Crystal; Case; Functional; Remark; Result
clean TiN(100); "H2 adsorbed on a full inhibitor layer of 1,3-dimethylimidazol-2-ylidene (bound by IMe → C5H7N2* + ½ H2; 3.4 per nm²), cell footprint 1.78 nm², gas pressure set to 10 Pa"; transition-state theory on rev-vdW-DF2//r2SCAN+rVV10; r2SCAN+rVV10 missed its lab check on layers' densities and losses; log10 θ_eq of the intact molecule at 250 °C, neglecting reactions -7.8
a-HfO2 (6.7 OH/nm²); "reaction O-H* + InCp → O-In* + CpH (InCp = (cyclopentadienyl)indium) at a full inhibitor layer of (dimethylamino)trimethylsilane (bound by SiMe3(NMe2) + H* → SiC3H9* + C2H7N; 2.5 per nm²), less one molecule per cell,, lateral cell area: 1.19 nm²"; ωB97M-V//r2SCAN+rVV10; "not checked against measurements; one patch of a glass that a learned potential made"; "transition-state level, with the zero of energy at the separated reactants 0.22 eV; surface reaction barrier starting from the adsorbed state 1.07 eV; inhibitor-induced shift in transition-state energy (inhibited minus uninhibited surface, each at its best site) 0.06 eV; reaction energy before product desorption, relative to the separated reactants -0.67 eV; reaction energy including product desorption, relative to the separated reactants -0.12 eV"
clean (0001) surface of ruthenium; "bis(cyclopentadienyl)dimethylhafnium adsorbed on a full inhibitor layer of butanethiol (bound by BuSH → C4H9S* + ½ H2; 5.7 per nm²), lateral cell area: 1.57 nm²"; r2SCAN+rVV10; not checked against measurements; adsorption energy for molecular (undissociated) adsorption, negative if favourable -0.56 eV
clean (111) surface of copper; "reaction TiI4 → TiI3* + I* at a full inhibitor layer of aniline (bound by aniline → C6H6N* + ½ H2; 5.4 per nm²), cell footprint 1.48 nm², gas pressure set to 10 Pa"; transition-state theory on r2SCAN+rVV10; "not checked against measurements; from a constrained structure, not a true saddle; its electronic state is in doubt; with estimated vibrations"; "Arrhenius activation energy at 400 °C, relative to the adsorbed state 4.09 eV; log10 of the forward prefactor in s⁻¹ at 400 °C, with the adsorbed state as the initial state 13.1; log10(k/s⁻¹) from the adsorbed state at 400 °C -17.5; log10 of the reactive sticking probability at 400 °C -32.4"
a-SiO2 (4.1 OH/nm²); "reaction [C7H5O2]* + Ru(tmm)(CO)3 → [C7H5O2]Ru(tmm)(CO)2* + CO (Ru(tmm)(CO)3 = tricarbonyl(trimethylenemethane)ruthenium) at a full inhibitor layer of benzoic acid (bound by PhCOOH + OH* → C7H5O2* + H2O; 3.4 per nm²), less one molecule per cell,, cell footprint 1.45 nm², gas pressure set to 10 Pa"; transition-state theory on r2SCAN+rVV10; "not checked against measurements; one patch of a glass that a learned potential made; the slab has a lower form; with estimated vibrations"; "activation energy from the local Arrhenius slope for gaseous product desorption at 250 °C 0.09 eV; log10 of the prefactor of desorption of the gaseous product in s⁻¹ at 250 °C 13.0; log10 of the first-order rate constant for desorption of the gaseous product in s⁻¹ at 250 °C 12.1"
clean (110) surface of tungsten; "tricarbonyl(cycloheptatriene)molybdenum adsorbed on a full inhibitor layer of 3-hexyne (bound by hexyne → C6H9* + ½ H2; 3.4 per nm²), less one molecule per cell,, lateral cell area: 1.48 nm²"; transition-state theory on optB88-vdW//r2SCAN+rVV10; "not checked against measurements; it binds more strongly between the inhibitors; with estimated vibrations"; "log10 of the rate constant for non-dissociative desorption in s⁻¹ at 150 °C 8.4; log10 of the rate constant for non-dissociative desorption in s⁻¹ at 250 °C 11.0; log10 of the rate constant for non-dissociative desorption in s⁻¹ at 350 °C 12.7"